Simulation summary

Within r2SCAN on r2SCAN+rVV10 geometries, a Br atom (bonded to Al, and to 3 Cu of the surface) of intact adsorbed AlBr3 on clean Cu(111) surface (surface coverage 1.14 nm⁻²) is found to have a Q_Bader of Br (ground state) of -0.60 e, a final-state partial charge on Br from Bader analysis, including the charge of the core hole of -0.06 e and a Bader electron gain ΔN of the adsorbate in response to core ionization (overestimates the transferred charge) of 0.60.

Within r2SCAN on r2SCAN+rVV10 geometries, a Br atom (bonded to Si and Co of the surface; one of 2 alike) of reacted Br2 (split into 2 × Br (on Co and Si)) on CoSi2(111) (bare, Si-Co-Si termination) (surface coverage 0.91 nm⁻²) (remark: other products may be lower) is found to have a Q_Bader of Br (ground state) of -0.53 e, a final-state partial charge on Br from Bader analysis, including the charge of the core hole of -0.02 e and a Bader electron gain ΔN of the adsorbate in response to core ionization (overestimates the transferred charge) of 0.52.

Br_i in cubic tungsten in Im-3m, #229 (bromine in its most stable position, adjacent to 5 W, with off-site displacement of host W) was studied in DFT (r2SCAN), where its Br Bader charge equals -0.82 e and its Bader atomic volume of bromine equals 14.4 Å^3.

Within r2SCAN on r2SCAN+rVV10 geometries, a Br atom (bonded to H, and to Ru of the surface; donating an H bond to O) of intact adsorbed HBr on O(2×2)/Ru(0001) surface with hcp-site O at 1/4 ML coverage (surface coverage 0.99 nm⁻²) (remark: at best metastable, as a reacted form is lower) is found to have a Q_Bader of Br (ground state) of -0.13 e, a final-state partial charge on Br from Bader analysis, including the charge of the core hole of 0.24 e and a Bader electron gain ΔN of the adsorbate in response to core ionization (overestimates the transferred charge) of 0.49.